Calculated properties

- Al<sub>4</sub>As<sub>4</sub>SZn (space group R3m): SevenNet-0 (machine-learned potential) E<sub>form</sub> -0.55 eV atom⁻¹
- CCaRh (space group P4<sub>2</sub>/mmc): r2SCAN E<sub>form</sub> -0.12 eV atom⁻¹
- Au<sub>3</sub>C<sub>6</sub>CsK<sub>2</sub> (space group C2/m): PBEsol E<sub>form</sub> 0.29 eV atom⁻¹
- TaRhAl5 (space group P4/mmm): SOGGA E<sub>form</sub> -0.40 eV atom⁻¹
- O<sub>4</sub>SnZr (space group Pmm2): AM05 (remark: doubtful: it includes the strain energy of another functional's geometry) E<sub>form</sub> -2.46 eV atom⁻¹
- ordered Ti<sub>0.8</sub>Zr<sub>0.2</sub>S<sub>2</sub> (space group P-3m1): rev-vdW-DF2 E<sub>form</sub> -1.50 eV atom⁻¹
- MgCdZnPbS4 (space group I-4): LDA (remark: doubtful: it includes the strain energy of another functional's geometry) E<sub>form</sub> -0.83 eV atom⁻¹
- AlGa<sub>7</sub>Se<sub>6</sub>Te<sub>2</sub> (space group P3m1): r2SCAN+D3(BJ) E<sub>form</sub> -0.61 eV atom⁻¹
- Al<sub>2</sub>HfTi<sub>2</sub>Zn<sub>2</sub> (space group C2/m): SevenNet-0 (machine-learned potential) E<sub>form</sub> -0.34 eV atom⁻¹
- ordered In<sub>0.5</sub>Al<sub>0.5</sub>Te (space group R-3m): SevenNet-0 (machine-learned potential) E<sub>form</sub> -0.32 eV atom⁻¹
- CuPdSn<sub>6</sub> (space group R-3): MACE-MPA-0 (machine-learned potential) E<sub>form</sub> -0.07 eV atom⁻¹
- Ir<sub>2</sub>NiSn (space group P4/mmm): PBEsol E<sub>form</sub> -0.03 eV atom⁻¹
- AuRhS<sub>2</sub> (space group P2/c): LDA (remark: doubtful: it includes the strain energy of another functional's geometry) E<sub>form</sub> -0.44 eV atom⁻¹
- Cd<sub>4</sub>Mg<sub>2</sub>SeTe<sub>5</sub> (space group Cm): r2SCAN E<sub>form</sub> -0.77 eV atom⁻¹
- Pd8HgGe2 (space group C2/m): PBEsol E<sub>form</sub> -0.37 eV atom⁻¹
- LaO<sub>2</sub> (space group I4<sub>1</sub>/amd): MS1 (remark: doubtful: a missing or small moment may come from starting with too little spin, or none) E<sub>form</sub> -2.58 eV atom⁻¹
- NiPSiO (space group Pmc21): PBEsol E<sub>form</sub> -0.97 eV atom⁻¹
- Ag<sub>3</sub>Ba<sub>2</sub>In<sub>4</sub>Li (space group P-4m2): SCAN E<sub>form</sub> -0.39 eV atom⁻¹
- CoNi12Ag3 (space group P4/mmm): MS-B86bl (remark: doubtful: it includes the strain energy of another functional's geometry) E<sub>form</sub> 0.18 eV atom⁻¹
- Cd<sub>2</sub>HgTe<sub>4</sub>Zn (space group Pm): LDA (remark: doubtful: it includes the strain energy of another functional's geometry) E<sub>form</sub> -0.26 eV atom⁻¹
- CaNiO<sub>3</sub>Pt<sub>3</sub>S<sub>5</sub> (space group Cm): r2SCAN (remark: not the ground state) E<sub>form</sub> -0.80 eV atom⁻¹
- CaCu<sub>2</sub>Se<sub>2</sub> (space group P-3m1): PBEsol+D3(BJ) (remark: doubtful: it includes the strain energy of another functional's geometry) E<sub>form</sub> -0.80 eV atom⁻¹
- ordered In<sub>0.8</sub>Ga<sub>0.2</sub>As (space group I-4): PBEsol E<sub>form</sub> -0.22 eV atom⁻¹
- CuSnS3 (space group R-3): r2SCAN+D3(BJ) E<sub>form</sub> -0.33 eV atom⁻¹